Within LAK + Landauer transport, the nickel impurity at a Σ13 (431)/[1̄11] symmetric tilt grain boundary in face-centered cubic copper (on Cu sites, solute coverage 3.07 atoms/nm²) (remark: the same calculation in r2SCAN missed its lab check on pure metals' clean boundaries; the solute hardly binds there; the solute's site lies off the boundary plane; may not be converged) is found to have a ΔRA relative to the clean boundary of 0.041 fΩ m², a resistance–area product (RA) of 0.188 fΩ m², a mean electron reflectance of 17.8 % and a Landauer G/A of 0.9493 ×10¹⁵ S/m².
Within PBEsol + Landauer transport, Si substituting for Cu at the Σ5 (310)[001] symmetric tilt grain boundary in θ-CuAl2 (2.2 solute atoms per nm²) (remark: the same calculation in r2SCAN missed its lab check on pure metals' clean boundaries; may include another fault beside the boundary; the solute hardly binds there; the solute's site lies off the boundary plane; may not be converged) is found to have a ΔRA relative to the clean boundary of 0.123 fΩ m², a resistance–area product (RA) of 0.570 fΩ m², a mean electron reflectance of 35.3 % and a Landauer G/A of 0.6190 ×10¹⁵ S/m².
Within PBEsol + SOC + Landauer transport, O interstitial at the asymmetric Σ75 (3 4̄ 0)/(2 1̄1 10) grain boundary in fcc Ir (misorientation 52.2°) (site ranked 16 of 132 by stability with a machine-learned interatomic potential (1 = most stable), 0.9 solute atoms/nm²) (remark: the same calculation in r2SCAN missed its lab check on pure metals' clean boundaries) is found to have a ΔRA relative to the clean boundary of 0.021 fΩ m², a resistance–area product (RA) of 0.633 fΩ m², an average electron reflection coefficient, incident from the (3 4̄ 0) grain of 55.3 %, an average electron reflection coefficient, incident from the (2 1̄1 10) grain of 54.8 % and a Landauer G/A of 0.8699 ×10¹⁵ S/m².
Within LAK + Landauer transport, Mg segregated to the Σ11 (113)[11̄0] symmetric tilt GB in face-centred cubic Al (on Al sites, solute coverage 1.08 atoms/nm²) (remark: the same calculation in r2SCAN missed its lab check on pure metals' clean boundaries; may not be converged) is found to have a ΔRA relative to the clean boundary of 0.016 fΩ m², a resistance–area product (RA) of 0.377 fΩ m², a mean electron reflectance of 34.7 % and a Landauer G/A of 0.9199 ×10¹⁵ S/m².